Formula; Space group; Functional; Result
NbRh6Ga5; Immm; DFT-r2SCAN; "real part of the dielectric constant at a wavelength of 633 nm 11; ε2 at 633 nm 21"
LaFeWO6; Pc; r²SCAN+U; "logarithmic derivative of the magnetic moment with respect to volume 0.06; bulk modulus (K) 171 GPa"
Ca2Au15Bi2; R-3m; DFT-r2SCAN; average interband dielectric loss factor ε″ over the 800–2500 nm band 51
AsOF; Cc; DFT-HSE06; "calculated smallest direct gap 5.57 eV; bandgap calculated with spin–orbit coupling (SOC) 5.48 eV"
Nb2IrPd; P4/mmm; DFT-r2SCAN; ΔHf -0.4 eV/atom
ScCr2GeS6; R3; DFT-r2SCAN; mean atomic volume 19 Å³ per atom
BaMgPd; P4/nmm; DFT-r2SCAN; "average QTAIM charge of Ba 1.05 e; average QTAIM charge of Mg 1.38 e; average QTAIM charge of Pd -2.44 e"
PtZn2Ga; P63/mmc; DFT-r2SCAN; "real part of the dielectric constant at a wavelength of 633 nm 5.1; ε2 at 633 nm 15"
BaCu2As2; P4/nmm; DFT-r2SCAN; "principal EFG component Vzz at the Ba site 1.62 ×10²¹ V/m²; EFG asymmetry parameter η at the Ba site 0.00; Ba quadrupolar coupling constant CQ (absolute value) 9.24 MHz; highest Ba NQR frequency 4.62 MHz"
CoMo2Sb2O10; C2/c; r²SCAN+U; "hole effective mass at 13° from the normal to the ab plane 2.0 mₑ; mh* along b 4.2 mₑ; hole band mass in a direction inclined at 13° to [100] 5.5 mₑ"
Ba2B6O9(OH)4; P21; DFT-r2SCAN; "elastic constant C44 36.1 GPa; elastic constant C55 30.1 GPa; elastic constant C66 54.4 GPa; elastic constant C15 -1.9 GPa; elastic constant C25 5.9 GPa; elastic constant C35 7.0 GPa"
La2WO6; P2/c; DFT-r2SCAN; "Pugh's ratio B/G 2.31; longitudinal speed of sound 5.37 km s⁻¹; shear-wave speed cs 2.82 km s⁻¹; average elastic wave velocity vm 3.15 km s⁻¹; TD 386 K; amorphous limit of the lattice thermal conductivity 1.0 W m-1 K-1"